Simulation summary

At the r²SCAN+U level, LiCrSiO$_{4}$ in Imma (element: Li) shows a binding energy averaged over all Li atoms in the crystal of 4.93 eV atom⁻¹, an average voltage for complete lithium deintercalation of 4.93 V, a (V$_{filled}$ − V$_{empty}$)/V$_{empty}$ for Li insertion of 5.4 %, an energy above competing phases after complete Li removal of 305 meV atom⁻¹ and a voltage averaged over the extraction of all lithium of 4.93 V.